Computed values

r²SCAN+U predicts that Ca2ZrVO6 [C2/m] has a net spin moment of 0.00 μB/atom. r²SCAN+rVV10 gives FeYCsS3 [P2_1/m] a Fe–S nearest-neighbor distance of 2.29 Å, an Y–S nearest-neighbor distance of 2.69 Å and a Cs–S nearest-neighbor distance of 3.46 Å. DFT (r2SCAN) gives the 193Ir Mössbauer spectrum of La2Ni3IrSn4 [P-4m2] an isomer shift (IS) at the Ir site relative to Ir metal of -0.21 mm/s. DFT (r2SCAN) predicts that Al2ZnSc2 [C2/m] has a C46 of -2.0 GPa. DFT (r2SCAN) predicts that Ni9Hf2Ge [P4/mmm] has a modulus of rigidity of 97.4 GPa, an E of 252 GPa, a Poisson's ratio of 0.29, a ρ of 11 g/cm^3, a bulk modulus of elasticity of 203 GPa and a universal anisotropy factor AU of 0.36. DFT (r2SCAN) gives TaSr6O8 [Fm-3m] a principal component of the electric field gradient at the strontium site of 7.86 ×10²¹ V/m², a ηQ(Sr) of 0.38, an abs(CQ) for Sr of 58.0 MHz, a Sr NQR frequency ν_NQR (highest line) of 9.55 MHz and a principal component of the electric field gradient at the tantalum site of 0.00 ×10²¹ V/m². r²SCAN+rVV10 predicts that Tl2SrCdCl6 [R-3] has an atomic volume of 29.6 Å3/atom. DFT (r2SCAN) predicts that CoMn3 [I4/mmm] has a modulus of rigidity of 75.6 GPa, an E of 183 GPa, a Poisson's ratio of 0.21, a ρ of 7.16 g/cm^3, a bulk modulus of elasticity of 105 GPa and a universal anisotropy factor AU of 1.3. r²SCAN+U gives Cr2EuCaO6 [Pmn2_1] a Cr–O nearest-neighbor distance of 1.92 Å, a Eu–O nearest-neighbor distance of 2.32 Å and a Ca–O nearest-neighbor distance of 2.34 Å. DFT (r2SCAN) predicts that Co5Nb [F-43m] has a Co–Co nearest-neighbor distance of 2.32 Å and a Nb–Co nearest-neighbor distance of 2.74 Å. DFT (r2SCAN) predicts that Ga2SrGe2 [Pnma] has a Ga–Ge nearest-neighbor distance of 2.47 Å and a Sr–Ge nearest-neighbor distance of 3.28 Å. GW (G0W0 from HSE06) predicts that PdBa2O3 [Immm] has a calculated electronic band gap of 2.41 eV. Experimentally, FeEuO3 (Pnma) has a density of 7.34 g/cm³ (orthorhombic). r²SCAN+U predicts that perovskite FeEuO3 has a distance to the convex hull of 0.0 meV atom⁻¹ and a ρ of 7.31 g/cm^3. hybrid DFT (HSE06) predicts that AgKC2 [P4/mmm] has a calculated electronic band gap of 3.32 eV. r²SCAN+rVV10 gives PtCu2Cl6 [R-3] an electron DOS effective mass of 7.3 m0, an effective density of states in the conduction band at 300 K of 5e+20 cm⁻³, an energy separation between the two lowest conduction bands of 0.11 eV, an effective hole mass of 7.9 m0, a valence-band density-of-states effective mass of 20 m0 and an effective density of states in the valence band at 300 K of 2.3e+21 cm⁻³. r²SCAN+rVV10 gives C12H12Cl4CuN2 [P-1] a C24 of 27.7 GPa, a C25 of 0.7 GPa, a C26 of -9.3 GPa, a C34 of 0.9 GPa, a C35 of 5.1 GPa and a C36 of -3.9 GPa.